Computed values

DFT-r2SCAN gives tetragonal As4 Be1 Sn2 Zn1 (I$\bar{4}$) a largest principal value of the r2SCAN BTE lattice thermal conductivity tensor at 300 K of 19.27 W/(m·K).
DFT-r2SCAN gives triclinic Hf1 O4 Ti1 (P$\bar{1}$) a largest principal value of the r2SCAN BTE lattice thermal conductivity tensor at 300 K of 6.25 W/(m·K).
r2SCAN+rVV10 predicts that tetragonal S1 Se3 Zn4 (I$\bar{4}$2m) (temperature: 300) has a largest principal value of the r2SCAN BTE lattice thermal conductivity tensor at 300 K of 18.33 W/(m·K), an isotopically pure average lattice thermal conductivity at 300 K (r2SCAN, BTE) of 18.23 W/(m·K), a proportion of heat-carrying phonon scattering due to four-phonon interactions in an r2SCAN BTE calculation at 300 K of 15.0 %, a r2SCAN BTE mean free path Λ$_{50}$ at 50% thermal conductivity accumulation at 300 K of 294.0 nm, a r2SCAN-BTE κ$_{l}$ ∥ a at 300 K of 17.10 W/(m·K) and a lattice thermal cond. κ$_{latt}$ ∥ b (T = 300 K, r2SCAN, Boltzmann eq.) of 17.10 W/(m·K).
DFT-r2SCAN gives tetragonal Ag2 O8 Sr5 (I4/mmm) a largest principal value of the r2SCAN BTE lattice thermal conductivity tensor at 300 K of 4.99 W/(m·K).